{"compound": "PdAl2", "space_group": "Fm-3m", "system": "Fe at the Al position, 1 out of 16", "method": "r2SCAN meta-GGA", "N(E) within ~0.4 eV of EF [states/eV per atom]": 0.422, "spin polarization around the Fermi energy [%]": -10.32, "net magnetic moment of the simulation cell (spin only) [Bohr magnetons]": 3.122, "maximum site-projected spin moment [Bohr magnetons]": 3.300}